[DFT (r2SCAN)] Nd3CuGeS7 [P63, hexagonal]: volume per atom = 21.9 Å³/atom
[DFT (r2SCAN)] CaEu2ReO6 [P21/c, monoclinic]: volume per atom = 13.4 Å³/atom
[DFT (r2SCAN)] Cr2NiB2 [P4/mbm, tetragonal]: volume per atom = 9.0 Å³/atom
[DFT (r2SCAN)] BaRh2As2 [C2/c, monoclinic]: volume per atom = 22.1 Å³/atom
[DFT (r2SCAN)] Ca2Au6In [P-3m1]: volume per atom = 21.5 Å³/atom
[DFT (r2SCAN)] Ba3Nb2O5S2 [I4/mmm]: volume per atom = 17.5 Å³/atom
[DFT (r2SCAN)] TaNb [P21/m, monoclinic]: volume per atom = 18.0 Å³/atom
[DFT (r2SCAN)] Sr2Ag3GaAl4 [P-4m2, tetragonal]: volume per atom = 21.8 Å³/atom
[r2SCAN+rVV10] C24H20CuN14O6 [P-1, triclinic]: volume per atom = 9.6 Å³/atom
[DFT (r2SCAN)] LaCu2Al5 [Immm]: volume per atom = 17.5 Å³/atom
[r2SCAN+rVV10] SrCaI2Br2 [C2/m, monoclinic]: volume per atom = 39.2 Å³/atom
[DFT (r2SCAN)] Zr3FePd12 [P4/mmm, tetragonal]: volume per atom = 15.6 Å³/atom